Simulation summary

RPBE on r2SCAN+rVV10 geometries predicts that Cs adatom on freestanding h-BN (monolayer) with a four-atom pore, made by removing one N and its three neighbours, with each of the 6 rim atoms capped by a single H (remark: not checked against measurements) has a penetration barrier through the sheet from the landing site of 2.73 eV.
HSE06 ΔSCF on r2SCAN+rVV10 geometries predicts that a surface N atom (bonded to 2 H, and to O of the adsorbate; donating an H bond to O; 0.7 Å above the adsorbate-free surface's top heavy atom) beside reacted O3 (split into O2 (on Si) and H2NO (with NH2 from the slab, with no bond to the surface)) on NH<sub>2</sub>-, OH- and NH-terminated amorphous Si<sub>2</sub>N<sub>2</sub>O (1.7, 3.4 and 3.4 per nm², respectively) (adsorbed at a surface density of 0.85 × 10¹⁴ per cm²) (remark: its lab check passed, but had no case like this; one small patch, and a learned potential made the glass; the surface is metastable, as it has a lower form; other products may be lower; less sure, as electrons probably drifted into a level that the hole pulls down) has a N 1s binding energy (referenced to the vacuum level of the adsorbate-free surface, calibrated to one measured line) of 406.60 eV and a XPS chemical shift of N 1s from the substrate component of 4.33 eV.
r2SCAN+rVV10 predicts that a C atom (in C2H6Al; bonded to 3 H and Al; one of 2 alike) of the adsorbed product of the step AlMe3 → AlMe2* + Me* on W(110), with half a layer of O in threefold hollows (2×1) (coverage 0.88 per nm²) (remark: the product may have lower forms) has a shortest C–H bond of 1.09 Å, a max. C-H bond distance of 1.10 Å, a r(C-Al) of 1.95 Å and a height h above the top non-H atom of the adsorbate-free slab of 2.5 Å.
r2SCAN+rVV10 predicts that the reaction Al-O + H2 → Al-H + H-O of one molecule with one Al-O bond in amorphous phase of HfAl<sub>2</sub>O<sub>5</sub> (for cleavage of one 1.73 Å bond chosen for its low final-state energy, with attack on Al bound to 4 O and the leaving O bridging 3 Al at 116° and 125° to the cleaved bond) (remark: not checked against measurements; a learned potential made the glass; the search is unsure in glasses with a metal) has a pre-reaction complex (PRC) formation energy from the free gas molecule and the empty glass host of 0.47 eV.
PBEsol ΔSCF on r2SCAN+rVV10 geometries gives a Ta atom (in C10H31N5Ta; bonded to 5 N, and to O of the surface) of reacted Ta(NMe2)5 (turned into C10H31N5Ta (with H from the slab, on O)) on hydroxylated m-ZrO<sub>2</sub>(-111) slab with 4.5 bridge-bonded OH per nm² of surface (adsorbed at a surface density of 0.75 × 10¹⁴ per cm²) (remark: not checked against measurements; other products may be lower; less sure for a transition metal in a compound) a ΔE<sub>B</sub>(Ta 4f7/2) relative to Ta bonded to 5 N in gas-phase PDMAT of 0.05 eV.
r²SCAN predicts that an O atom (bonded to 2 Ga and 1 Zn at 1.82 to 2.18 Å) in amorphous gallium zinc oxide with an atomic Ga:Zn ratio of 1:1 (defect-free, melt-quenched sample 3) (remark: such values missed their lab check; a learned potential made the glass) has a ¹⁷O NMR quadrupolar coupling parameter C_Q of 3.91 MHz and an electric field gradient asymmetry parameter of 0.39.
G0W0@ωB97X-D3(BJ)//ωB97X-D3(BJ) gives gaseous SnH2Et (name: ethyldihydridotin) (remark: not checked against measurements) an ionization energy of occupied level 1, counted from the highest, degenerate levels grouped of 8.0 eV, an ionization energy of occupied level 2, counted from the highest, degenerate levels grouped of 10.1 eV, an ionization energy of occupied level 3, counted from the highest, degenerate levels grouped of 10.5 eV, an ionization energy of occupied level 4, counted from the highest, degenerate levels grouped of 11.2 eV, an ionization energy of occupied level 5, counted from the highest, degenerate levels grouped of 11.5 eV and an ionization energy of occupied level 6, counted from the highest, degenerate levels grouped of 12.9 eV.
PBEsol ΔSCF on r2SCAN+rVV10 geometries gives an I atom (bonded to 3 Cu of the surface; one of 3 alike) of reacted SbI3 (split into Sb (on Cu) and 3 × I (on Cu)) on bare Cu(111) (coverage 1.14 per nm²) (remark: not checked against measurements; other products may be lower) a ΔBE(I 3d5/2) vs. I bonded to Sb in SbI<sub>3</sub>(g) (adsorbate-free surface work function Φ added) of -1.81 eV.
HSE predicts that O_i in a-In-Ga-O (In:Ga = 2:1) (at a site where it sits at charge 0 as a peroxide ion, one O bonded to In at 2.18, 2.23 and 2.26 Å, the other O to In at 2.17, 2.43 and 2.56 Å) (remark: a learned potential made the glass; not checked against measurements, and a related check on crystals missed; a single hole may be bound too weakly; one site in one model; a lower form of another sort isn't counted) has an E<sub>CBM</sub> - E(-1/-2) of 1.69 eV and an E(-1/-2) - E<sub>VBM</sub> of 0.87 eV.
PBE0-D3(BJ) on r2SCAN+rVV10 geometries predicts that one H2O molecule in amorphous ZrSiO4 (at one cell's bottleneck, in a ring of 4 Zr, 3 Si and 7 O atoms, centred 1.6 Å from the nearest atom of the undisturbed glass, closest contact H to O 1.71 Å) (remark: not checked against measurements; a learned potential made the glass; for the intact gas, which may also react with the glass) has an activation energy for permeation, from the gas phase to the top of the easiest path through the glass of 0.66 eV and an overall diffusion barrier along the optimal minimum-energy path (MEP) through the glass, referenced to the lowest-energy site of 1.95 eV.
binary-encounter-Bethe (BEB) theory on G0W0 levels//ωB97X-D3(BJ) gives gaseous ReF6 (name: rhenium hexafluoride) (remark: not checked against measurements) a peak value of the total electron ionisation cross-section Q<sub>ion</sub> of 11.1 Å² and an electron kinetic energy at the ionisation cross-section peak (E<sub>peak</sub>) of 118 eV.
r²SCAN gives an additional O atom in a-Ru<sub>80</sub>P<sub>20</sub> (single amorphous cell, rate-limiting saddle of the minimum-barrier percolation path, nearby Ru at 1.95, 2.00, 2.03 and 2.06 Å, without ZPE correction) (remark: not checked against measurements; for H in metallic glasses such barriers are mostly above the measured ones; a learned potential made the glass) an overall activation barrier per atom for permeation from triplet O<sub>2</sub> in the gas phase of 0.88 eV.
r²SCAN predicts that the fluorine–oxygen complex (F<sub>i</sub>–O<sub>i</sub>) in zinc blende Si<sub>0.5</sub>Ge<sub>0.5</sub> (F-43m) (an ordered alloy, charge +1, Cs symmetry, local vibrational mode: the 2nd highest of 5, mainly a stretch of Si-F) has an ω<sub>harm</sub> of 693 cm-1, an ω<sub>harm</sub> (64-site cell, 1 k-point) of 693 cm-1 and a harmonic wavenumber for ²⁸Si → ³⁰Si substitution at a site 1.61 Å from the O atom of the defect of 685 cm-1.
r²SCAN predicts that a Zn atom (bonded to 5 O; 3.58 Å from the defect) at an O vacancy holding one H (charge -1; as H on metal; the missing O was bonded to 1 In, 1 Ga and 1 Zn; nearest metals Ga at 1.8 Å, Zn at 2.5 Å, In at 2.6 Å, Zn at 3.0 Å and In at 3.5 Å) in amorphous multicomponent oxide with In, Ga and Zn cations in a mole ratio of 4:2:3 (remark: such values missed their lab check; a learned potential made the glass; it may ionize in a larger cell; metals trap two of the electrons, and in HSE06 such forms are almost never as stable as charge +1; the sign means little, as η is near 1) has a ⁶⁷Zn quadrupole coupling constant (C_Q) of -12.6 MHz and an electric field gradient asymmetry parameter of 0.91.
LAK with a full core hole on r2SCAN geometries predicts that an O atom (neighbours Ga at 1.87 Å (which has 4 O), Ga at 1.87 Å (4 O), Zn at 1.97 Å (4 O); 2.53 Å from the defect) at an O vacancy (charge 0; the missing O was bonded to 2 Ga and 1 Zn; nearest metals Ga at 1.4 Å, Ga at 1.6 Å, Zn at 2.3 Å, Ga at 2.8 Å and Ga at 3.2 Å) in amorphous gallium zinc oxide with an atomic Ga:Zn ratio of 5:1 (smeared by 1 eV, energy axis anchored to the peak position measured for ZnO) (remark: not checked against measurements; a learned potential made the glass) has an oxygen K-edge photoabsorption cross section at peak 1 of 2 of 1.32 Mb and an O K-edge XAS peak cross-section (peak 2 of 2) of 0.35 Mb.
DD-r2SCAN gives Ge on Ga's site next to Mn on Ga's site in wurtzite GaN (P63mc) (net spin 4 μB at charge +1 and 5 μB at charge 0) (remark: such values missed their lab check) a vertical emission energy for radiative electron capture at charge state +1 of 1.62 eV, a vertical defect-to-conduction-band transition energy, initial charge 0 of 2.98 eV, a vertical emission energy for radiative capture of a hole by the defect in charge state 0 of 0.71 eV and a vertical valence-band-to-defect transition energy, initial charge +1 of 2.07 eV.